At the r²SCAN+rVV10 level, a surface O atom (bonded to Si, and to Mo of the adsorbate; 0.3 Å below the adsorbate-free surface's top heavy atom) beside the adsorbed product of the step O-Mo(NtBu)2(NMe2)* → O-MoH(NtBu)2* + MeN=CH2 (earlier: Mo(NtBu)2(NMe2)2 binds at O-H and loses NMe2 as HNMe2) on α-cristobalite SiO2(101) with 4.9 single silanols per nm² (coverage 0.61 per nm²) (remark: the product may have lower forms) shows an oxygen–silicon bond length of 1.60 angstrom and a r(O_surf–Mo_ads) of 1.94 angstrom.